First-principles data

crystal	symmetry	case	method	remark	ΔEf [eV]
dipotassium hexafluorotitanate	P-3, #147	point defect Ti_i[0], 27-atom cell, chemical potentials of the pure elements	PBE	-	1.14
Ti	P6/mmm	neutral H interstitial, 36-atom cell, from the pure elements	LDA	doubtful: it includes the strain energy of another functional's geometry	-0.94